When Pd6Au2Bi (C2/m) is calculated with r²SCAN, the CIE 1976 lightness is 84, the CIELAB a* is 0.00, the yellowness (b*) is 6 and the chroma in the CIE L*a*b* colour space is 6.

We ran r²SCAN on cubic nickel manganese selenide (NiMn2Se4) (Fd-3m, #227) and found that its CIE 1976 lightness is 67, its CIELAB a* is -2, its yellowness (b*) is -1 and its chroma in the CIE L*a*b* colour space is 3.

When YIrH3 (Cmcm) is calculated with r²SCAN, the CIE 1976 lightness is 73, the CIELAB a* is 1, the yellowness (b*) is 11 and the chroma in the CIE L*a*b* colour space is 11.

We ran r²SCAN on tetragonal intermetallic La2Cu3Ga5 (P-4m2, #115) and found that its CIE 1976 lightness is 83, its CIELAB a* is -1, its yellowness (b*) is 4 and its chroma in the CIE L*a*b* colour space is 4.

We ran r²SCAN on orthorhombic lanthanum iridium boride (LaIr2B2) (Fddd, #70) and found that its CIE 1976 lightness is 69, its CIELAB a* is -1, its yellowness (b*) is -8 and its chroma in the CIE L*a*b* colour space is 9.

When Sr5Pd2Ga (I4/mcm) is calculated with r²SCAN, the CIE 1976 lightness is 78, the CIELAB a* is -1, the yellowness (b*) is 1 and the chroma in the CIE L*a*b* colour space is 2.

When hexagonal dizirconium silicide (P-62m, #189) is calculated with r²SCAN, the CIE 1976 lightness is 78, the CIELAB a* is 7, the yellowness (b*) is 16 and the chroma in the CIE L*a*b* colour space is 17.

When Sr2LaZn6 (P6/mmm) is calculated with r²SCAN, the CIE 1976 lightness is 85, the CIELAB a* is 2, the yellowness (b*) is 5 and the chroma in the CIE L*a*b* colour space is 5.

When Pa2CoC2 (I4/mmm) is calculated with r²SCAN, the CIE 1976 lightness is 76, the CIELAB a* is -2, the yellowness (b*) is 1 and the chroma in the CIE L*a*b* colour space is 3.

We ran r²SCAN on YZnAl3 (I4mm) and found that its CIE 1976 lightness is 81, its CIELAB a* is 0.00, its yellowness (b*) is 0.00 and its chroma in the CIE L*a*b* colour space is 1.

We ran r²SCAN on orthorhombic palladium tin telluride (Pd3SnTe) (Pmc21, #26) and found that its CIE 1976 lightness is 80, its CIELAB a* is 2, its yellowness (b*) is 10 and its chroma in the CIE L*a*b* colour space is 10.

We ran r²SCAN on Ti6Ni2N (C2/m) and found that its CIE 1976 lightness is 78, its CIELAB a* is 2, its yellowness (b*) is 6 and its chroma in the CIE L*a*b* colour space is 6.

We ran r²SCAN on monoclinic intermetallic Zr2Au6Al (C2/m, #12) and found that its CIE 1976 lightness is 77, its CIELAB a* is -2, its yellowness (b*) is 1 and its chroma in the CIE L*a*b* colour space is 2.

When monoclinic FeSiP6 (C2/m, #12) is calculated with r²SCAN, the CIE 1976 lightness is 73, the CIELAB a* is 0.00, the yellowness (b*) is -2 and the chroma in the CIE L*a*b* colour space is 2.

We ran r²SCAN on La2Pt6Al (P-3m1) and found that its CIE 1976 lightness is 79, its CIELAB a* is -2, its yellowness (b*) is 1 and its chroma in the CIE L*a*b* colour space is 2.

When tetragonal intermetallic MgPd9Zn2 (P4/mmm, #123) is calculated with r²SCAN, the CIE 1976 lightness is 82, the CIELAB a* is -1, the yellowness (b*) is -1 and the chroma in the CIE L*a*b* colour space is 1.

When monoclinic silver platinum telluride (AgPtTe4) (P2/m, #10) is calculated with r2SCAN+rVV10, the CIE 1976 lightness is 86, the CIELAB a* is -1, the yellowness (b*) is 1 and the chroma in the CIE L*a*b* colour space is 1.

When Hf3PtC (Cmcm) is calculated with r²SCAN, the CIE 1976 lightness is 77, the CIELAB a* is 1, the yellowness (b*) is 6 and the chroma in the CIE L*a*b* colour space is 6.

We ran r²SCAN on tetragonal intermetallic Ti5VZn2 (I4/mmm, #139) and found that its CIE 1976 lightness is 77, its CIELAB a* is -1, its yellowness (b*) is 3 and its chroma in the CIE L*a*b* colour space is 3.

We ran r2SCAN+rVV10 on monoclinic intermetallic La2SnBi6 (C2/m, #12) and found that its CIE 1976 lightness is 83, its CIELAB a* is 0.00, its yellowness (b*) is 0.00 and its chroma in the CIE L*a*b* colour space is 0.00.

We ran r²SCAN on Ti4Ga3 (P6/mmm) and found that its CIE 1976 lightness is 78, its CIELAB a* is 2, its yellowness (b*) is 2 and its chroma in the CIE L*a*b* colour space is 3.

We ran r²SCAN on Ta3Mn2 (P4/mmm) and found that its CIE 1976 lightness is 80, its CIELAB a* is 0.00, its yellowness (b*) is -1 and its chroma in the CIE L*a*b* colour space is 1.

When rhombohedral intermetallic Sr2RhCu (R3m, #160) is calculated with r2SCAN+rVV10, the CIE 1976 lightness is 73, the CIELAB a* is 1, the yellowness (b*) is -1 and the chroma in the CIE L*a*b* colour space is 2.

When tetragonal intermetallic Zr2NbSn (P4/mmm, #123) is calculated with r²SCAN, the CIE 1976 lightness is 78, the CIELAB a* is -2, the yellowness (b*) is -1 and the chroma in the CIE L*a*b* colour space is 2.

We ran r²SCAN on Y6ZnS5 (C2/m) and found that its CIE 1976 lightness is 74, its CIELAB a* is 0.00, its yellowness (b*) is 14 and its chroma in the CIE L*a*b* colour space is 14.

We ran r²SCAN on cubic perovskite SrNbO3 (Pm-3m) and found that its CIE 1976 lightness is 67, its CIELAB a* is 47, its yellowness (b*) is 72 and its chroma in the CIE L*a*b* colour space is 86.

When ScAuZnIn (F-43m) is calculated with r²SCAN, the CIE 1976 lightness is 81, the CIELAB a* is -1, the yellowness (b*) is 3 and the chroma in the CIE L*a*b* colour space is 4.

We ran r²SCAN on hexagonal yttrium platinum silicide (YPtSi) (P-6m2, #187) and found that its CIE 1976 lightness is 81, its CIELAB a* is -2, its yellowness (b*) is 14 and its chroma in the CIE L*a*b* colour space is 14.

When orthorhombic tantalum aluminum nitride (Ta3AlN) (Cmcm, #63) is calculated with r²SCAN, the CIE 1976 lightness is 78, the CIELAB a* is 0.00, the yellowness (b*) is 3 and the chroma in the CIE L*a*b* colour space is 3.

We ran r²SCAN on tetragonal intermetallic YNiRhGa2 (P4/nmm, #129) and found that its CIE 1976 lightness is 80, its CIELAB a* is 1, its yellowness (b*) is 4 and its chroma in the CIE L*a*b* colour space is 4.

When Pd2ZrAl (P63/mmc) is calculated with r²SCAN, the CIE 1976 lightness is 73, the CIELAB a* is -4, the yellowness (b*) is -6 and the chroma in the CIE L*a*b* colour space is 7.

When monoclinic La4SnSiTe2 (P2/m, #10) is calculated with r2SCAN+rVV10, the CIE 1976 lightness is 66, the CIELAB a* is -1, the yellowness (b*) is -1 and the chroma in the CIE L*a*b* colour space is 2.